H at the coincidence interface of Cu(111) with two sheets of 2H-MoS2, one solute atom per 1.04 nm², matched at 19:12 surface cells, rotated by 6.6°, MoS2 strained by -0.2% and -0.2% by r2SCAN+rVV10 (remark: not checked against measurements; an idealized interface, with no sites tried inside the MoS2) → E$_{seg}$ at the most stable segregation site, relative to an interstitial site in bulk Cu (negative if bound) -0.06 eV